a-InGaZnO4 (low density, 5.53 g/cc), O atom (neighbours Ga at 1.87 Å (which has 3 O), Ga at 1.91 Å (4 O), In at 2.29 Å (6 O), In at 2.46 Å (6 O); 2.96 Å from the defect) at an O vacancy (charge +1; the missing O was bonded to 2 Ga and 2 Zn; nearest metals Zn at 1.8 Å, Ga at 2.1 Å, Ga at 2.4 Å, Zn at 2.6 Å and Ga at 3.1 Å) by LAK on r2SCAN geometries (remark: a learned potential made the glass; this form is never the stable one in HSE06) => s-projected atomic spin population (PAW sphere) 0.003 electrons, α minus β p-electron population in the atom's PAW sphere 0.048 electrons